{"compound": "In3Ga3PAs5", "space_group": "R3, rhombohedral", "system": "neutral P_{In} (site 2 of 3), 24-atom cell, chemical potentials of the pure elements", "method": "RPBE", "remark": "doubtful: it includes the strain energy of another functional's geometry", "E_f [eV]": 1.6}
{"compound": "ZrMoSi", "space_group": "Fmmm, orthorhombic", "system": "neutral V_{Si}, 24-atom cell, chemical potentials of the pure elements", "method": "PET-OMAD-S (machine-learned potential)", "E_f [eV]": 3.3}
{"compound": "Ta3WMo3", "space_group": "R3m, rhombohedral", "system": "neutral V_{Ta} (site 1 of 3), 28-atom cell, chemical potentials of the pure elements", "method": "PET-OMAD-S (machine-learned potential)", "E_f [eV]": 4.0}
{"compound": "corundum (Al2O3)", "system": "neutral V_{Al}, O-rich limit, 40-atom supercell", "method": "MACE-MPA-0 (machine-learned potential)", "E_f [eV]": 3.7}
{"compound": "TiAl3", "space_group": "C2/m, monoclinic", "system": "neutral V_{Ti}, Ti-rich limit, 24-atom supercell", "method": "PET-OMat-S (machine-learned potential)", "E_f [eV]": 2.0}
{"compound": "WMo3Se2Te6", "space_group": "P3m1, trigonal", "system": "neutral Te_{Se} (site 1 of 2), 36-atom cell, chemical potentials of the pure elements", "method": "PBE", "remark": "doubtful: it includes the strain energy of another functional's geometry", "E_f [eV]": 0.6}
{"compound": "Ti5Ge3", "space_group": "P6_3/mcm, hexagonal", "system": "neutral V_{Ti} (8-fold site), Ti-rich limit, 32-atom supercell", "method": "PBEsol", "E_f [eV]": 2.5}
{"compound": "Bi3SbTe6", "system": "neutral V_{Bi} (site 1 of 3) in a sheet, 20-atom cell, chemical potentials of the pure elements", "method": "r2SCAN", "remark": "doubtful: it includes the strain energy of another functional's geometry", "E_f [eV]": 2.2}
{"compound": "Ca2AuN", "space_group": "P21/m", "system": "neutral O interstitial, 32-atom cell, from the pure elements", "method": "MACE-MPA-0 (machine-learned potential)", "E_f [eV]": -2.9}
{"compound": "TiSiC2", "space_group": "P3m1, trigonal", "system": "neutral C_{Si} (site 2 of 2), 32-atom cell, chemical potentials of the pure elements", "method": "WC", "remark": "doubtful: it includes the strain energy of another functional's geometry", "E_f [eV]": 4.6}
{"compound": "Hf2TaNbC4", "space_group": "P2/m, monoclinic", "system": "neutral V_{Ta}, 32-atom cell, chemical potentials of the pure elements", "method": "PBE", "remark": "doubtful: it includes the strain energy of another functional's geometry", "E_f [eV]": 6.4}
{"compound": "BN", "space_group": "I-4m2", "system": "neutral B-on-N antisite, under -2% of biaxial strain in the (001) plane, 32-atom cell, N-rich", "method": "PET-OMat-S (machine-learned potential)", "E_f [eV]": 10.5}